Simulation summary

At the rev-vdW-DF2 level, the transition state for diffusion of B into the Al/Ni-terminated NiAl(110) surface (1.4 B atoms/nm², between its most stable site up to 2.15 Å deep and that 2.15 to 4.3 Å deep) shows a height of B above the clean surface's top atoms of -2.22 Å, a distance from B to the nearest Ni of 1.82 Å, a distance from B to the nearest Al of 2.10 Å and a Bader charge of B of -1.48 e.
According to transition-state theory on optB88-vdW//r2SCAN+rVV10, bis(ethylcyclopentadienyl)ruthenium adsorbed on a full inhibitor layer of butanethiol (bound by BuSH + OH* → C4H9S* + H2O; 3.3 per nm²), less one molecule per cell, on a-HfO2 slab with 6.7 surface OH per nm² (10 Pa gas pressure, 1.19 nm² cell) (remark: not checked against measurements; one patch of a glass that a learned potential made; with estimated vibrations) has a log10 of the equilibrium fractional coverage by the intact molecule, ignoring reactions (250 °C) of -2.3.